Calculations on BaRhSi [P4/nmm] with isotropic Eliashberg theory in PBEsol yield an isotropic Eliashberg Tc of 0.0 K.
Calculations on CoCu2Be2 [I4/mmm] with isotropic Eliashberg theory in PBEsol yield an isotropic Eliashberg Tc of 0.0 K.
Calculations on niobium monoxide (NbO) [Pm-3m] with isotropic Eliashberg theory in PBEsol yield an isotropic Eliashberg Tc of 1.4 K. Experimentally, it has a superconducting temperature of 1.25 K (NaCl structure).